DFT results

near-interfacial indium vacancy in the Al2O3/In0.5Ga0.5As(110) system, 7.0 Å into the In0.5Ga0.5As from interface 2, lower (110) In0.5Ga0.5As surface against Al2O3, 4 As nearest neighbours by DFT-HSE06 (remark: one site in one model; this method missed its lab check) → isotropic As-75 hyperfine coupling of the atom with the most spin (charge state -2) 314.5 MHz